Computed values

1. SnGe (space group No. 186), -0.5% axial strain in the [0001] direction: r2SCAN meta-GGA mean atomic volume 29 Å^3/atom